{"compound": "Y3La3Ca", "space_group": "No. 2", "method": "r²SCAN", "magnetic moment [μ_B/atom]": 0.0}
{"compound": "C9H11N3O3S2", "space_group": "No. 2", "method": "r²SCAN+rVV10", "⟨V_Bader⟩(C) [Å^3]": 9.8, "⟨V_Bader⟩(H) [Å^3]": 5.5, "⟨V_Bader⟩(O) [Å^3]": 17.7, "⟨V_Bader⟩(N) [Å^3]": 13.8, "⟨V_Bader⟩(S) [Å^3]": 10.3}
{"compound": "Rh2NiCaC", "space_group": "No. 123", "method": "r²SCAN", "NN Ni–C separation [Å]": 1.96, "NN Rh–C separation [Å]": 2.07, "NN Ca–Rh separation [Å]": 2.85}
{"compound": "Cs3SbBr7", "space_group": "No. 127", "method": "r²SCAN+rVV10", "mean Bader charge on cesium atoms [e]": 0.86, "mean Bader charge on antimony atoms [e]": 1.59, "mean Bader charge on bromine atoms [e]": -0.60}